Computed values

a 5-atom Co cluster on bare RuAl(110), unreacted with the surface; RPBE (remark: the same calculation in r2SCAN+rVV10 missed its lab check); energy of the heaped or upright form relative to the flat-lying form 0.59 eV
Al(CH3CH(CH2)CH3)3* + CuCl* → Al(CH3CH(CH2)CH3)3Cl* + Cu* on η2-CuAl(001) (axis convention b < c < a), Al/Cu termination; optB88-vdW//rev-vdW-DF2 (remark: this method puts whole depositions too far uphill; a pose with a barely broken bond is lower); reaction energy for separately adsorbed reactants and products 0.21 eV
V_O near the amorphous-Al2O3/ZnO(11-20) interface, 3.1 Å into the amorphous Al2O3 from interface 1, at a site bonded to 4 Al; HSE06 (remark: one site in one model; shallow levels aren't counted; a lower structure may be missing); equilibrium defect charge state across the full band gap of ZnO 2 e
monoclinic HfO2 [P21/c], S on O's site next to interstitial Cu, charge 0, spin 1/2, on the O site with 3 Hf at a mean 2.08 Å, about C1 symmetry, nucleus: S with 1 Cu at 2.20 Å and 3 Hf at 2.42 to 2.54 Å, part of the defect, 2.2 Å from the atom with the most spin; HSE06 (remark: this charge is never the stable one; the isotropic part lacks core polarization); ³³S HFC tensor principal component (smallest in magnitude) 1.44 MHz; ³³S HFC tensor principal component (intermediate in magnitude) 1.84 MHz; largest-magnitude principal value of the ³³S hyperfine tensor 3.89 MHz
atomic O adsorbed on Ir(211) precovered with 5.5 O per nm², 1.82 nm² cell; rev-vdW-DF2 (remark: this method missed its lab check on clean surfaces; the search may have missed a lower arrangement of the layer; the clean surface's cell may differ in width); change in adsorbate binding energy from the clean surface (positive = weakened, negative = strengthened) 1.03 eV
Si [Fd-3m, cubic], interstitial Ru at the full screw dislocation core, Burgers vector 1/2⟨110⟩, line along ⟨110⟩, core structure: glide set, reconstructed with a double period, one defect per 15.4 Å of line; HSE06 on r²SCAN geometries (remark: the same calculation in r2SCAN missed its lab check); defect–dislocation binding energy for q = 0, positive for attraction 0.95 eV
Aurivillius-phase SrBi2Ta2O9 [Cmc21], Mn on Bi's site; r²SCAN; nearest-neighbor Mn-O distance (charge state 0) 1.87 Å; displacement of Mn from the lattice site in charge state 0 1.25 Å; nearest-neighbor Mn-O distance (charge state -1) 2.06 Å; displacement of Mn from the lattice site in charge state -1 0.33 Å
gas-phase abstraction from SiCl(CH3)3 by NH2 to form SiCl(CH2)(CH3)2 and NH3; PW6B95-D3(BJ)//ωB97X-D3(BJ); ΔH of reaction at 298 K -20.7 kJ mol⁻¹
clean ZnO(10-10) (wurtzite), reaction N2H4 → NHNH2* + H* (dissociative adsorption), 1.34 nm² cell; r²SCAN+rVV10; zero-point vibrational contribution to the activation energy out of the adsorbed precursor state -0.14 eV; ΔE_ZPE of the TS with respect to the separated reactants -0.04 eV; ZPE shift of the initial-state adsorption energy (before reaction) 0.09 eV; ΔZPE of reaction (separated reactants → product) 0.06 eV
interstitial Cl in amorphous Ga-Zn-O with an Ga/Zn atomic ratio of 5/1, charge -1, as a chloride ion, with Cl bonded to Zn at 2.35 Å, Ga at 2.52 Å; r²SCAN (remark: a learned potential made the glass); maximum harmonic wavenumber ν̃_max of the defect atoms, host held fixed 257 cm⁻¹; net atomic charge of that Cl from Bader analysis -0.68 e
a-InGaZnO (In:Ga:Zn = 2:1:3), O atom (bonded to 2 In and 2 Zn; to 3 In and 1 Zn without the defect; 3.87 Å from the defect) at an O vacancy (charge +2; the missing O was bonded to 1 In and 3 Zn; nearest metals Zn at 1.9 Å, Zn at 2.1 Å, In at 2.5 Å, Zn at 2.6 Å and Zn at 3.1 Å); r²SCAN (remark: not checked against measurements; a learned potential made the glass; without the cell's charged background, about 0.2 eV higher per unit of positive charge; with the core hole its sign may differ); initial-state O 1s binding energy relative to the average for oxygen in the defect-free film 0.01 eV; O 1s BE shift (initial state only, same atom, defective minus pristine) 0.21 eV
amorphous InGaZnO4 (cooled at 3 K/ps), O atom (neighbours Ga at 1.90 Å (which has 4 O), Ga at 1.91 Å (4 O), In at 2.31 Å (7 O), In at 2.63 Å (5 O); 2.82 Å from the defect) at an O vacancy holding two H (charge 0; as two H on metals; the missing O was bonded to 2 In and 2 Zn; nearest metals In at 2.0 Å, Zn at 2.0 Å, Zn at 2.2 Å, In at 2.7 Å and Ga at 3.3 Å); HSE06 ΔSCF on r²SCAN geometries (remark: not checked against measurements; a learned potential made the glass); ΔEB(O 1s) with respect to the pristine-film O average 0.26 eV